loss of a neutral S atom from gaseous FeS⁻ to give Fe⁻ | ωB97M-V//ωB97X-D3(BJ) (remark: not checked against measurements; a ground state's spin is unsure) | ΔE_diss(0 K): 4.69 eV
wurtzite-type AlN with scandium substituted on 41.7% of the cation sites, (0001) film, biaxial strain ε = +1%, one Al₂₈Sc₂₀N₄₈ quasirandom cell, no domain walls | PBEsol (remark: not checked against measurements) | 31 component of the piezoelectric stress tensor e: -0.88 C/m2 | 15 component of the piezoelectric stress tensor e: -0.14 C/m2 | effective piezoelectric stress coefficient e31,f of a clamped film: -5.33 C/m2
ordered Hf₀.₅Zr₀.₅O₂ (Pc, monoclinic), C–vacancy complex (C_O–V_O), polar orthorhombic phase, Hf and Zr in alternate (001) planes, charge -2, on the O site with 2 Hf at 2.13 to 2.25 Å and 2 Zr at 2.13 to 2.26 Å and the O site with 2 Hf at 2.12 to 2.24 Å and 2 Zr at 2.15 to 2.26 Å, atom: O with 1 Hf at 2.10 Å and 2 Zr at 2.12 Å, 2.9 Å from the defect | r2SCAN | ground-state Bader charge of O: -1.33 e | Bader charge difference Δq of O (defective minus pristine crystal): -0.01 e
wurtzite-type GaN with lutetium substituted on 16.7% of the cation sites, uniform switching path through layered-hexagonal, (0001) film, ε_biax = -2%, one quasirandom Ga₄₀Lu₈N₄₈ cell | r2SCAN (remark: the same calculation in r2SCAN+rVV10 missed its lab check; real films switch at far lower fields) | intrinsic coercive field from the maximum slope of the switching path, forward: 47.3 MV/cm | intrinsic coercive field for backward switching, from the steepest slope of the energy path: 46.0 MV/cm